Simulation summary

Q: What does r2SCAN-D4/SMD//B3LYP-D4 with 12 explicit outer waters give for the aqueous equilibrium [Sc(H2O)7]³⁺ + Br⁻ ⇌ [ScBr(H2O)5]²⁺ + 2 H2O (remark: the same calculation in ωB97M-V/SMD missed its lab check; the method's mean absolute error on like measurements is 2.9 log units; a species may have a lower form)?
A: The log₁₀ K_bind (25 °C) is 0.9.

Q: What does HSE06 give for a defect pair of calcium on the hafnium site and an oxygen-site vacancy in monoclinic hafnium oxide in P2₁/c (charge +1, spin 1/2, on the O site with 3 Hf at a mean 2.08 Å, about C1 symmetry, nucleus: O with 4 Hf at 2.14 to 2.24 Å, 2.71 Å from the atom with the most spin) (remark: this charge is never the stable one)?
A: The principal component of A(¹⁷O) with the smallest absolute value is -0.39 MHz, the ¹⁷O A-tensor eigenvalue of intermediate magnitude is -0.47 MHz, the largest-magnitude principal value of the ¹⁷O hyperfine tensor is -12.3 MHz and the A_iso^core(¹⁷O) is 3.01 MHz.

Q: What does r2SCAN give for indium arsenide in F-43m (uniaxial tension along [100] superimposed on a constant hydrostatic tensile stress of 2 GPa, other stress components relaxed, stress and strain relative to the hydrostatic state) (remark: on a coarse k-mesh that may miss the band edges)?
A: The band-gap energy at the highest point of the r2SCAN stress–strain curve is 0.00 eV.

Q: What does rev-vdW-DF2 give for Co(CH₂CHCH₂)(CO)₃_ad on the CoSi(100) facet terminated by both Co and Si and already bearing H adatoms at an areal density of 15.4 nm⁻² (supercell area of 1.56 nm²) (remark: an adsorbed state may be short-lived)?
A: The Bader charge on the adsorbate (net) is -0.61 e, the ΔΦ (after minus before adsorption) is 0.23 eV and the maximum harmonic vibrational wavenumber of the adsorbate is 3117 1/cm.